First-principles data

formula & space group & functional & cell parameter a [angstrom] & c-axis length [angstrom] & ρ [g cm⁻³] & mean nearest-neighbour (NN) spacing [angstrom] \\
\hline
rhombohedral AlYLa$_{2}$O$_{6}$ & R$\bar{3}$, no. 148 & r²SCAN & 5.755 & 13.64 & 6.236 & 2.050 \\